amorphous Ga-Zn mixed oxide with a molar Ga-to-Zn ratio of 1:5, Zn atom (bonded to 4 O; 3.12 Å from the defect) at interstitial H (charge -1; as H on metal; nearest metals Zn at 1.6 Å, Ga at 2.6 Å, Zn at 2.7 Å, Zn at 3.0 Å and Ga at 3.0 Å) by HSE06 on r²SCAN geometries (remark: such values missed their lab check; a learned potential made the glass; usually not the lowest form at this charge; includes a lasting rearrangement of the glass) → ⁶⁷Zn NMR quadrupolar coupling parameter C_Q 20.8 MHz
amorphous 1:2:1 indium-gallium-zinc oxide, Zn atom (bonded to 5 O; 3.38 Å from the defect) at an O vacancy (charge +2; the missing O was bonded to 1 In, 2 Ga and 1 Zn; nearest metals In at 2.2 Å, Ga at 2.3 Å, Ga at 2.3 Å, Zn at 2.4 Å and Ga at 3.2 Å) by LAK on r²SCAN geometries (remark: such values missed their lab check; a learned potential made the glass; includes a lasting rearrangement of the glass) → ⁶⁷Zn NMR quadrupolar coupling parameter C_Q -7.7 MHz
amorphous 1:3:6 indium-gallium-zinc oxide, Zn atom (neighbours O at 1.86, 1.92, 1.98 and 1.99 Å; nearest metal Zn at 2.98 Å; 2.44 Å from the defect) at interstitial H (charge +1; as a hydroxyl; nearest metals Zn at 2.4 Å, Zn at 2.4 Å, Zn at 2.5 Å, Ga at 2.6 Å and Zn at 2.6 Å) by HSE06 on r²SCAN geometries (remark: such values missed their lab check; a learned potential made the glass) → ⁶⁷Zn NMR quadrupolar coupling parameter C_Q -20.8 MHz, quadrupolar asymmetry 0.45
amorphous In-Zn mixed oxide with a molar In-to-Zn ratio of 1:3, Zn atom (bonded to 4 O; 3.92 Å from the defect) at an O vacancy with one H 2.1 Å away (charge -1; as H on metal; the missing O was bonded to 2 In and 2 Zn; the metals nearest to the vacant site are Zn at 1.7 Å, In at 2.0 Å, Zn at 2.3 Å, In at 2.6 Å and Zn at 2.6 Å) by LAK on r²SCAN geometries (remark: such values missed their lab check; a learned potential made the glass; it may ionize in a larger cell; metals trap two of the electrons, and in HSE06 such forms are almost never as stable as charge +1) → ⁶⁷Zn NMR quadrupolar coupling parameter C_Q -28.6 MHz